We ran r2SCAN on orthorhombic BiTi8O7 (space group Cmmm, #65) and found that its electrons per atom (filled shells, Bi 6s) is 1.7, its band centre from the Fermi level (filled shells, Bi 6s) is -12.25 eV, its electrons per atom (filled shells, Bi 6p) is 3.6, its band centre from the Fermi level (filled shells, Bi 6p) is -3.60 eV, its electrons per atom (filled shells, Ti 3d) is 2.6 and its band centre from the Fermi level (filled shells, Ti 3d) is -3.01 eV.
We ran r2SCAN+rVV10 on BaSr3Sb3 (space group P213) and found that its field gradient Vzz (Ba) is -5.40 ×10²¹ V/m², its field gradient's asymmetry (Ba) is 0.00, its quadrupole coupling size (Ba) is 30.8 MHz, its highest NQR line (Ba) is 15.4 MHz, its field gradient Vzz (Sb) is 4.75 ×10²¹ V/m² and its field gradient's asymmetry (Sb) is 0.51.
When tetragonal Ni4Pd3Pt (space group I4/mmm, #139) is calculated with r2SCAN, the sizes of spin moments (with spin-orbit coupling, Ni) is 0.97 μB, the sizes of spin moments (with spin-orbit coupling, Pd) is 0.35 μB, the sizes of spin moments (with spin-orbit coupling, Pt) is 0.41 μB and the net spin moment (with spin-orbit coupling) is 4.98 μB per formula unit.
We ran r2SCAN + spin-orbit coupling on triclinic CuZn2F8 (space group P-1, #2) and found that its magnetic anisotropy constant is 0.061 MJ/m³ and its magnetic anisotropy energy is 0.047 meV per magnetic atom.